Calculations on a substitutional Co atom in diamond cubic Si [Fd3̄m] (charge -1, spin 1, about Cs symmetry, nucleus: Si with 4 Si at 2.34 to 2.36 Å, 5.93 Å from the atom with the most spin) with DD-PBE0 on HSE06 geometries yield an atomic spin population (Voronoi partitioning) of 0.019 electrons.